Q: What does hybrid DFT (HSE06) give for Bi4CoAl7O18 [P2, monoclinic]?
A: The theoretical band gap is 3.84 eV.

Q: What does hybrid DFT (HSE06) give for Ba3Cr2H12 [P-3m1, trigonal]?
A: The theoretical band gap is 4.39 eV.

Q: What does DFT (r2SCAN) give for Pd5HgSe [P4/mmm]?
A: The theoretical band gap is 0.00 eV.

Q: What does r2SCAN+rVV10 give for PuSe2Cl4 [P-1, triclinic]?
A: The theoretical band gap is 0.00 eV.